{"compound": "anatase-type zirconia", "method": "PBEsol", "mean electron mass [electron masses]": 0.61}
{"compound": "copper gold rhenium oxide (CuAuRe2O8)", "space_group": "I-4", "method": "PBE+U", "mean electron mass [electron masses]": 0.95}
{"compound": "ordered Hf0.5Zr0.5S2", "space_group": "P-4m2", "method": "LDA", "calculated band gap [eV]": 0.57}
{"compound": "mercury beryllium sulfide (HgBeS2)", "space_group": "P63mc", "method": "WC", "energy of formation [eV per atom]": -0.52}
{"compound": "ordered Sb2Se0.5Te2.5", "system": "2D sheet, biaxial strain ε∥ = +2%", "method": "PBE", "electron affinity [eV]": 4.72}
{"compound": "SnReSSe3", "space_group": "P3m1", "system": "-3% biaxial strain parallel to (0001), zero out-of-plane strain", "method": "PBE+D3(BJ)", "density of states within about 0.2 eV of the Fermi level [states/eV per atom]": 0.661, "energy relative to the unstrained cell [meV/atom]": 19.78, "mean in-plane stress, positive in tension [GPa]": -4.715}
{"compound": "scandium bismuth iron oxide (ScBi2FeO6)", "space_group": "R3", "system": "uniaxial ε_[0001] = +1.5%, ε⊥ = 0", "method": "PBE", "remark": "not the ground state", "largest spin moment on one atom [μB]": 4.138}
{"compound": "magnesium thallium aluminum chloride (Mg2TlAlCl8)", "space_group": "Cmmm", "method": "PET-MAD-S 1.6 (machine-learned potential)", "lowest optical phonon at the zone centre (negative if imaginary) [cm⁻¹]": -43.61}